DFT results

1. 4H-SiC (space group P6₃mc, #186), Co replacing C, 4H polytype, C k site, charge state -1, off-site Co resembling an interstitial-vacancy pair, free-carrier scattering neglected, directionally averaged: PBEsol (partly with r²SCAN force constants) + T-matrix and Boltzmann transport (remark: the same calculation in r2SCAN missed its lab check on dopants that give free carriers; the defect's scattering is probably a little low; from a small supercell, whose images affect the defect strongly) lattice thermal conductivity κ_L (300 K, 1e17 defects/cm³) 421 W m-1 K-1, lattice thermal conductivity at 300 K for a defect concentration of 1 × 10¹⁸ cm⁻³ 393 W m-1 K-1, lattice thermal conductivity at 300 K for a defect concentration of 1 × 10¹⁹ cm⁻³ 281 W m-1 K-1, 300 K lattice thermal conductivity at a defect density of 1E20 cm-3 131 W m-1 K-1
2. AlN, Mg replacing Al, direction-averaged, q = -1, n_def = 1e20 cm⁻³, carrier-phonon scattering not included: r²SCAN + T-matrix and Boltzmann transport (remark: this method missed its lab check on dopants that give free carriers; the defect's scattering is probably a little low) LTC at 300 K with the defect modelled solely by changes in interatomic force constants 268 W m-1 K-1
3. InAs, Ti replacing In, defect charge +1, carrier-phonon scattering not included: HSE06 (partly with r²SCAN force constants) + T-matrix and Boltzmann transport (remark: the same calculation in r2SCAN missed its lab check on dopants that give free carriers; the defect's scattering is probably a little low) lattice thermal conductivity κ_L (300 K, 1e17 defects/cm³) 27.2 W m-1 K-1, lattice thermal conductivity at 300 K for a defect concentration of 1 × 10¹⁸ cm⁻³ 27.0 W m-1 K-1, lattice thermal conductivity at 300 K for a defect concentration of 1 × 10¹⁹ cm⁻³ 25.3 W m-1 K-1, 300 K lattice thermal conductivity at a defect density of 1E20 cm-3 17.3 W m-1 K-1, κ_lat(300 K) at a defect concentration of 1×10²¹ cm⁻³ 7.57 W m-1 K-1
4. zinc-blende AlP, Co replacing Al, charge state -1, 3 unpaired electrons, free-carrier scattering neglected: PBEsol (partly with r²SCAN force constants) + T-matrix and Boltzmann transport (remark: the same calculation in r2SCAN missed its lab check on dopants that give free carriers; the defect's scattering is probably a little low; leaves out scattering by the defect's spin or reorientation) lattice thermal conductivity κ_L (300 K, 1e17 defects/cm³) 82.6 W m-1 K-1, lattice thermal conductivity at 300 K for a defect concentration of 1 × 10¹⁸ cm⁻³ 82.2 W m-1 K-1, lattice thermal conductivity at 300 K for a defect concentration of 1 × 10¹⁹ cm⁻³ 78.8 W m-1 K-1, 300 K lattice thermal conductivity at a defect density of 1E20 cm-3 59.3 W m-1 K-1, κ_lat(300 K) at a defect concentration of 1×10²¹ cm⁻³ 26.8 W m-1 K-1
5. GaSb, Si replacing Ga, 1E20 defects/cc, defect charge +1, free-carrier scattering off: PBEsol (partly with r²SCAN force constants) + T-matrix and Boltzmann transport (remark: the same calculation in r2SCAN missed its lab check on dopants that give free carriers; the host's gap nearly or wholly closes in this functional) κ_L (300 K, defect mass perturbation only) 27.4 W m-1 K-1
6. zinc-blende ZnSe (space group F-43m), Be on Zn's site, neutral: PBEsol (partly with r²SCAN force constants) + T-matrix and Boltzmann transport (remark: the same calculation in r2SCAN missed its lab check; a lower structure may have been missed; this charge state may not be the stable one) lattice thermal conductivity κ_L (300 K, 1e17 defects/cm³) 18.2 W m-1 K-1, lattice thermal conductivity at 300 K for a defect concentration of 1 × 10¹⁸ cm⁻³ 18.1 W m-1 K-1, lattice thermal conductivity at 300 K for a defect concentration of 1 × 10¹⁹ cm⁻³ 17.8 W m-1 K-1, 300 K lattice thermal conductivity at a defect density of 1E20 cm-3 15.8 W m-1 K-1, κ_lat(300 K) at a defect concentration of 1×10²¹ cm⁻³ 9.66 W m-1 K-1
7. ZnInGaO₄ (space group R3m, #160), Au replacing In, ordered structure, charge state +2, phonon-carrier scattering neglected, directionally averaged: r²SCAN + T-matrix and Boltzmann transport (remark: this method missed its lab check on dopants that give free carriers; the defect's scattering is probably a little low; the change in the bonds probably reaches beyond the atoms calculated; the real, disordered material conducts heat much less well) lattice thermal conductivity κ_L (300 K, 1e17 defects/cm³) 24.8 W m-1 K-1, lattice thermal conductivity at 300 K for a defect concentration of 1 × 10¹⁸ cm⁻³ 24.7 W m-1 K-1, lattice thermal conductivity at 300 K for a defect concentration of 1 × 10¹⁹ cm⁻³ 24.2 W m-1 K-1, 300 K lattice thermal conductivity at a defect density of 1E20 cm-3 21.0 W m-1 K-1, κ_lat(300 K) at a defect concentration of 1×10²¹ cm⁻³ 12.5 W m-1 K-1
8. diamond (C), substitutional Ru atom, electrically neutral: HSE06 (partly with r²SCAN force constants) + T-matrix and Boltzmann transport (remark: the same calculation in r2SCAN missed its lab check; rough, as it's largely extrapolated to long waves; from a small supercell, whose images affect the defect strongly) κ_lat(300 K) at a defect concentration of 1×10²¹ cm⁻³ 145 W m-1 K-1
9. AlSb, B replacing Al, neutral charge state, defect density 1×10²⁰ cm⁻³: HSE06 (partly with r²SCAN force constants) + T-matrix and Boltzmann transport (remark: the same calculation in r2SCAN missed its lab check) LTC at 300 K with a 20 nm boundary MFP 4.89 W m-1 K-1, LTC at 300 K with a 100 nm boundary MFP 11.1 W m-1 K-1, LTC at 300 K with a 1000 nm boundary MFP 22.8 W m-1 K-1
10. Si, substitutional Li atom, charge state -1, 2 unpaired electrons, free-carrier scattering neglected: r²SCAN + T-matrix and Boltzmann transport (remark: this method missed its lab check on dopants that give free carriers; leaves out scattering by the defect's spin or reorientation; rough, as it's largely extrapolated to long waves; rough, as its electronic state depends on the k-points; rough, as an atom is too loosely held to be harmonic) κ_lat(300 K) at a defect concentration of 1×10²¹ cm⁻³ 11.8 W m-1 K-1
11. ZnO, Hf replacing Zn, q = +2, w/o free-carrier scattering, directional avg.: PBEsol (partly with r²SCAN force constants) + T-matrix and Boltzmann transport (remark: the same calculation in r2SCAN missed its lab check on dopants that give free carriers; the defect's scattering is probably a little low; the change in the bonds probably reaches beyond the atoms calculated) lattice thermal conductivity κ_L (300 K, 1e17 defects/cm³) 46.3 W m-1 K-1, lattice thermal conductivity at 300 K for a defect concentration of 1 × 10¹⁸ cm⁻³ 45.4 W m-1 K-1, lattice thermal conductivity at 300 K for a defect concentration of 1 × 10¹⁹ cm⁻³ 40.4 W m-1 K-1, 300 K lattice thermal conductivity at a defect density of 1E20 cm-3 24.8 W m-1 K-1, κ_lat(300 K) at a defect concentration of 1×10²¹ cm⁻³ 8.64 W m-1 K-1
12. zinc-blende BN, Cu in an interstitial position, 1E20 defects/cc, defect charge -1, free-carrier scattering off: r²SCAN + T-matrix and Boltzmann transport (remark: this method missed its lab check on dopants that give free carriers; the defect's scattering is probably a little low) phonon thermal conductivity at 300 K including only the defect's force-constant perturbation and not its mass 327 W m-1 K-1
13. GaP, S replacing P, 1E20 defects/cc, defect charge +1, free-carrier scattering off: HSE06 (partly with r²SCAN force constants) + T-matrix and Boltzmann transport (remark: the same calculation in r2SCAN missed its lab check on dopants that give free carriers) κ_L (300 K, defect mass perturbation only) 114 W m-1 K-1
14. InP, Al in an interstitial position, defect charge +3, carrier-phonon scattering not included: r²SCAN + T-matrix and Boltzmann transport (remark: this method missed its lab check on dopants that give free carriers; the defect's scattering is probably a little low) lattice thermal conductivity κ_L (300 K, 1e17 defects/cm³) 63.9 W m-1 K-1, lattice thermal conductivity at 300 K for a defect concentration of 1 × 10¹⁸ cm⁻³ 61.2 W m-1 K-1, lattice thermal conductivity at 300 K for a defect concentration of 1 × 10¹⁹ cm⁻³ 46.2 W m-1 K-1, 300 K lattice thermal conductivity at a defect density of 1E20 cm-3 23.2 W m-1 K-1, κ_lat(300 K) at a defect concentration of 1×10²¹ cm⁻³ 12.0 W m-1 K-1
15. rutile SnO2 (space group P42/mnm), C on Sn's site, neutral, C relaxed off the site, like an interstitial beside a vacancy, 1e20 defects/cm³, averaged over directions: PBEsol (partly with r²SCAN force constants) + T-matrix and Boltzmann transport (remark: the same calculation in r2SCAN missed its lab check) κ_L (300 K, defect mass perturbation only) 32.8 W m-1 K-1, LTC at 300 K with the defect modelled solely by changes in interatomic force constants 19.6 W m-1 K-1
16. MgO, Cl replacing O, defect charge +1, carrier-phonon scattering not included: PBEsol (partly with r²SCAN force constants) + T-matrix and Boltzmann transport (remark: the same calculation in r2SCAN missed its lab check on dopants that give free carriers; the defect's scattering is probably a little low) lattice thermal conductivity κ_L (300 K, 1e17 defects/cm³) 54.2 W m-1 K-1, lattice thermal conductivity at 300 K for a defect concentration of 1 × 10¹⁸ cm⁻³ 54.0 W m-1 K-1, lattice thermal conductivity at 300 K for a defect concentration of 1 × 10¹⁹ cm⁻³ 52.4 W m-1 K-1, 300 K lattice thermal conductivity at a defect density of 1E20 cm-3 43.1 W m-1 K-1, κ_lat(300 K) at a defect concentration of 1×10²¹ cm⁻³ 25.0 W m-1 K-1
17. beta-Si₃N₄, Ta replacing Si, q = +1, w/o free-carrier scattering, directional avg.: HSE06 (partly with r²SCAN force constants) + T-matrix and Boltzmann transport (remark: the same calculation in r2SCAN missed its lab check on dopants that give free carriers; the defect's scattering is probably a little low; this method makes the pure crystal's conductivity far too high) lattice thermal conductivity κ_L (300 K, 1e17 defects/cm³) 203 W m-1 K-1, lattice thermal conductivity at 300 K for a defect concentration of 1 × 10¹⁸ cm⁻³ 190 W m-1 K-1, lattice thermal conductivity at 300 K for a defect concentration of 1 × 10¹⁹ cm⁻³ 138 W m-1 K-1, 300 K lattice thermal conductivity at a defect density of 1E20 cm-3 59.7 W m-1 K-1
18. alpha-Ga₂O₃ (space group R3̄c, #167), C replacing Ga, charge state +1, off-center C, free-carrier scattering neglected, defect concentration 1×10²⁰ cm⁻³, directionally averaged: r²SCAN + T-matrix and Boltzmann transport (remark: this method missed its lab check on dopants that give free carriers; the defect's scattering is probably a little low) LTC at 300 K with a 20 nm boundary MFP 5.08 W m-1 K-1, LTC at 300 K with a 100 nm boundary MFP 7.46 W m-1 K-1, LTC at 300 K with a 1000 nm boundary MFP 10.8 W m-1 K-1
19. GaAs, F replacing As, 1×10²⁰ cm⁻³ neutral defects, fluorine relaxed off-site into a vacancy–interstitial-like configuration: r²SCAN + T-matrix and Boltzmann transport (remark: this method missed its lab check) LTC at 300 K with a 20 nm boundary MFP 4.87 W m-1 K-1, LTC at 300 K with a 100 nm boundary MFP 8.40 W m-1 K-1, LTC at 300 K with a 1000 nm boundary MFP 13.4 W m-1 K-1
20. wurtzite BeO, P replacing Be, direction-averaged, q = +3, n_def = 1e20 cm⁻³, carrier-phonon scattering not included: HSE06 (partly with r²SCAN force constants) + T-matrix and Boltzmann transport (remark: the same calculation in r2SCAN missed its lab check on dopants that give free carriers; the defect's scattering is probably a little low; from a small supercell, whose images affect the defect strongly; the force constants are rough) LTC at 300 K with a 20 nm boundary MFP 37.6 W m-1 K-1, LTC at 300 K with a 100 nm boundary MFP 70.8 W m-1 K-1, LTC at 300 K with a 1000 nm boundary MFP 112 W m-1 K-1
21. c-In₂O₃, Cl replacing O, 1E20 defects/cc, defect charge +1, free-carrier scattering off: r²SCAN + T-matrix and Boltzmann transport (remark: this method missed its lab check on dopants that give free carriers) κ_L (300 K, defect mass perturbation only) 13.4 W m-1 K-1
22. zinc-blende Ge₀.₅Si₀.₅, O replacing Ge, ordered model, charge state 0, off-center O after relaxation, akin to a vacancy–interstitial complex, defect density 1e20 cm^-3: HSE06 (partly with r²SCAN force constants) + T-matrix and Boltzmann transport (remark: the same calculation in r2SCAN missed its lab check; from a small supercell, whose images affect the defect strongly; the real, disordered material conducts heat much less well) LTC at 300 K with a 20 nm boundary MFP 6.65 W m-1 K-1, LTC at 300 K with a 100 nm boundary MFP 11.6 W m-1 K-1, LTC at 300 K with a 1000 nm boundary MFP 18.4 W m-1 K-1
23. α-Al₂O₃ (space group R3̄c, #167), C replacing O, direction-averaged, q = -2, n_def = 1e20 cm⁻³, carrier-phonon scattering not included: r²SCAN + T-matrix and Boltzmann transport (remark: this method missed its lab check on dopants that give free carriers; the change in the bonds probably reaches beyond the atoms calculated) κ_L (300 K, defect mass perturbation only) 39.4 W m-1 K-1
24. AlAs, Cl replacing As, 1E20 defects/cc, defect charge +2, free-carrier scattering off: r²SCAN + T-matrix and Boltzmann transport (remark: this method missed its lab check on dopants that give free carriers; the defect's scattering is probably a little low; rough, as an atom is too loosely held to be harmonic) LTC at 300 K with the defect modelled solely by changes in interatomic force constants 29.7 W m-1 K-1
25. monoclinic HfO₂, Sn replacing Hf, direction-averaged, q = -2, n_def = 1e20 cm⁻³, carrier-phonon scattering not included: r²SCAN + T-matrix and Boltzmann transport (remark: this method missed its lab check on dopants that give free carriers; the defect's scattering is probably a little low; the host's anharmonic force constants fit less well than usual) LTC at 300 K with the defect modelled solely by changes in interatomic force constants 10.3 W m-1 K-1